DFT results

With rev-vdW-DF2, we obtain for Hf7P4 (C2/m, #12) (remark: not checked against measurements) a ΔG_f at T = 200 °C (harmonic, reference states: solid Hf, black P) of -1.069 eV per atom, a ΔG_f at T = 300 °C (harmonic, reference states: solid Hf, black P) of -1.065 eV per atom and a ΔG_f at T = 400 °C (harmonic, reference states: solid Hf, black P) of -1.060 eV per atom.